Computed values

Formula & Functional & Energy referenced to the starting point [eV] \\
\hline
Si: silicon with 1 In and 2 Si added, in charge state +2, structure 7076d3 & PBEsol & -0.35 \\
HfO2: the (−111) surface of monoclinic HfO2 with 1 C, 2 F and 3 H added, structure 5a689c & PBEsol & -1.32 \\
In2O3: In2O3 with 2 Sn added and 3 In removed, in charge state −1, structure fdb4d9 & r2SCAN & -0.45 \\
Al2O3: the α-Al2O3(0001) surface with 2 F and 2 H added, structure a932b6 & PBEsol & 2.72 \\
GaN: GaN with 1 In, 2 N and 1 Si added, and 2 Ga removed, in charge state +1, structure f5cd1e & r2SCAN & -0.51 \\